## RuBa₂O₅ [P4/mmm], Mössbauer signal from 99Ru nuclei
r2SCAN results
ruthenium isomer shift referenced to metallic ruthenium: 0.30 mm/s
electric quadrupole interaction parameter eQV_zz for ruthenium: -0.09 mm/s
EFG tensor eigenvalue Vzz for Ru: -1.16 ×10²¹ V/m²
η of the EFG at Ru: 0.00